Simulation summary

r²SCAN gives rhombohedral AlRu2La (#166) a volume per atom of 18.4 Å^3/atom.

r²SCAN gives Ca3Pb4Ge (I4/mcm) a volume per atom of 29.0 Å^3/atom.

r²SCAN predicts that BeAl3ZrO3(BO3)3 (R32) has a crystallographic density Dx of 3.78 g/cm³, an energy above the lowest-energy combination of other phases of 123 meV per atom and a cohesive energy of 6.58 eV/atom.

r²SCAN, of the electrons alone, at long wavelengths predicts that trigonal calcium bismuthide (Ca3Bi2) (#164) has a n of 2.971 and an optical anisotropy Δn of 0.184.